Simulation summary

* Nb3B2 [P4/mbm]: SOGGA atomic volume 12.3 Å³/atom
* Zr3Pb [Cmcm]: DFT (PBEsol) bulk elastic modulus 106 GPa